Sr6SeTe5 (C2/m), (010) face, 20.8 Å film
functional: HSE12s
remark: doubtful: it includes the strain energy of another functional's geometry
γ_surf: 0.59 J/m^2

Lu2ZrO5 (Cmcm), (010) face, 10.9 Å film
functional: r²SCAN+D3(BJ)-ATM
γ_surf: 1.43 J/m^2

Hf2NbC3 (I4/mmm), (001) face, 6.8 Å film
functional: DFT-r2SCAN
γ_surf: 1.85 J/m^2

In2V2O7 (C2/m), (110) face, 15.4 Å film
functional: vdW-DF-cx
remark: doubtful: it includes the strain energy of another functional's geometry
γ_surf: 0.75 J/m^2

VPd3Cu2 (P4/mmm), (101) face, 13.2 Å film
functional: DFT-HSE06
remark: doubtful: it includes the strain energy of another functional's geometry
γ_surf: 1.63 J/m^2

Pd8InAl2 (C2/m), (100) face, 19.3 Å film
functional: DFT-r2SCAN
γ_surf: 1.72 J/m^2

Ni3Sn-type La3Al (P63/mmc), (0001) face, 13.4 Å film
functional: DFT (LDA)
remark: doubtful: it includes the strain energy of another functional's geometry
γ_surf: 0.98 J/m^2

Au6GeBi2 (P-3m1), (10-10) surface, 10.1 Å film
functional: DFT (LDA)
remark: doubtful: it includes the strain energy of another functional's geometry
γ_surf: 0.77 J/m^2

Au8Ga3Sn2 (C2/m), (100) face, 6.7 Å film
functional: DFT-r2SCAN
γ_surf: 0.71 J/m^2

Ga3BN3P (P3m1), (11-20) face, 4.8 Å film
functional: MACE-MPA-0 (machine-learned potential)
γ_surf: 1.10 J/m^2

MgCd4S3Te2 (I-4m2), (100) face, 8.6 Å film
functional: r²SCAN+D3(BJ)-ATM
γ_surf: 0.46 J/m^2

YPdAs2 (P4/nmm), (100) face, 12.0 Å film
functional: DFT-r2SCAN
remark: doubtful: the cells may differ in a second way, such as a distortion that only some of them made, so their differences needn't come from the stated change
γ_surf: 1.04 J/m^2

rutile-type CrO2, (100) face, 4.4 Å film
functional: vdW-DF-cx
γ_surf: 1.37 J/m^2

RuRh2Pt6 (C2/m), (001) face, 7.8 Å film
functional: r²SCAN-L
γ_surf: 2.26 J/m^2

Sn2Ge3SeTe4 (R3m), (11-20) surface, 8.7 Å film
functional: PET-OMAD-S (machine-learned potential)
γ_surf: 0.30 J/m^2

BaCdO2 (Pnma), (001) face, 11.9 Å film
functional: SevenNet-l3i5 (machine-learned potential)
γ_surf: 0.69 J/m^2

YCo2AlC (Cmcm), (100) face, 7.6 Å film
functional: DFT-HSE06
remark: doubtful: it includes the strain energy of another functional's geometry
γ_surf: 2.24 J/m^2

V7Fe6 (R-3m), (10-11) surface, 4.0 Å film
functional: DFT-PBEsol
remark: doubtful
γ_surf: 3.38 J/m^2

SrZn2Ge2 (P4/nmm), (100) face, 4.3 Å film
functional: r²SCAN+SOC
γ_surf: 0.81 J/m^2

Sc4FeGa (C2/c), (110) face, 12.5 Å film
functional: DFT-PBEsol
γ_surf: 1.18 J/m^2

TaRu5Si4 (P4/mmm), (101) face, 5.7 Å film
functional: SG4
remark: doubtful: it includes the strain energy of another functional's geometry
γ_surf: 3.02 J/m^2

Pt2PdB (Cmcm), (100) face, 5.1 Å film
functional: DFT-HSE06
remark: doubtful: it includes the strain energy of another functional's geometry
γ_surf: 1.58 J/m^2

Au6Sn3Bi (Cmc21), (010) surface, 10.8 Å film
functional: DFT-PBEsol
γ_surf: 0.64 J/m^2

R-Nb2O5 (C2/m), (010) surface, 5.7 Å film
functional: DFT-r2SCAN
γ_surf: 0.75 J/m^2

Ag7Cu3 (P4/mmm), (110) face, 6.0 Å film
functional: MACE-MPA-0 (machine-learned potential)
γ_surf: 0.90 J/m^2

Cd2Hg2ZnS5 (I-4m2), (100) face, 6.1 Å film
functional: DFT-HSE06
γ_surf: 0.36 J/m^2

Y2ScTe2 (P4/mbm), (100) face, 12.0 Å film
functional: DFT-r2SCAN
γ_surf: 0.86 J/m^2

full-Heusler HfNi2Sn (Fm-3m), (110) surface, 8.8 Å film
functional: DFT-r2SCAN
γ_surf: 1.60 J/m^2

HfTaNb (I4mm), (100) face, 6.7 Å film
functional: HISS
remark: doubtful: it includes the strain energy of another functional's geometry
γ_surf: 2.26 J/m^2

Mg3S2Se (Immm), (100) face, 9.3 Å film
functional: r²SCAN+SOC
remark: doubtful: it includes the strain energy of another functional's geometry
γ_surf: 0.98 J/m^2

CaPuO4 (R-3m), (11-20) surface, 3.8 Å film
functional: PBEsol+U
remark: doubtful: it includes the strain energy of another functional's geometry
γ_surf: 0.72 J/m^2

Cs2K2CdP2 (R-3m), (11-20) surface, 5.8 Å film
functional: DFT-r2SCAN
γ_surf: 0.22 J/m^2